* Ac2CIN3 (space group Cmmm, No. 65): r2SCAN electron effective mass m* 0.94 mₑ
* C9H14CdN3NaO10 (space group P-1, No. 2): r²SCAN+rVV10 electron effective mass m* 13.00 mₑ
* AgAmBr6Rb2 (space group C2/m, No. 12): r²SCAN+rVV10 electron effective mass m* 4.00 mₑ
* Cd2InLiS4 (space group Cm, No. 8): r2SCAN electron effective mass m* 0.24 mₑ